Computed values

- Ta2VO6 (P42/mnm), temperature: 300: r²SCAN+U (remark: without scattering by spins) r2SCAN+U Boltzmann-transport lattice thermal conductivity κl along the highest-κ direction at 300 K 10.12 W m-1 K-1, average lattice thermal conductivity of the isotopically pure crystal at 300 K (BTE, r2SCAN+U) 9.74 W m-1 K-1, κph,a (300 K, r2SCAN+U BTE) 10.12 W m-1 K-1, r2SCAN+U phonon thermal conductivity in the b direction at 300 K from the Boltzmann transport equation 10.12 W m-1 K-1, phonon thermal conductivity in the c direction at 300 K from the BTE with r2SCAN+U force constants 8.93 W m-1 K-1
- LiBiO2 (Pmn2_1): HSEsol calculated Eg^dir 2.08 eV, ρ_calc 7.24 g cm⁻³, formation energy ΔEcp relative to the most competing phases 54 meV/atom
- Ba2SiSb4 (I-42d): DFT (r2SCAN) shear modulus 17 GPa, Young's modulus 43 GPa
- tetragonal lithium metaborate, temperature: 300, grain: 20: DFT (r2SCAN) largest eigenvalue of κ_lat (r2SCAN, phonon BTE, T = 300 K) 37.89 W m-1 K-1, isotropic average of the lattice thermal conductivity tensor at 300 K without isotopic disorder (phonon Boltzmann equation, r2SCAN meta-GGA) 36.49 W m-1 K-1, four-phonon scattering rate of heat-carrying phonons normalized to their total rate at 300 K (Boltzmann equation, r2SCAN functional) 3.8 %, phonon MFP at 50% of cumulative κL at 300 K from the Boltzmann transport equation with r2SCAN 72.5 nm, lattice thermal conductivity along the a axis at 300 K from the Boltzmann transport equation with r2SCAN 34.00 W m-1 K-1, phonon thermal conductivity along b at 300 K from r²SCAN Boltzmann transport calculations 34.00 W m-1 K-1